{"formula": "bixbyite Sc₂O₃", "case": "substitutional lithium on the scandium site (Li(Sc)), Wyckoff 8a site, 6-fold coordinated by O, mean neighbour distance 2.12 Å", "xc": "r2SCAN", "unpaired-spin count for q = +2": 0.0, "unpaired-spin count for q = -1": 1, "unpaired-spin count for q = -2": 0.0}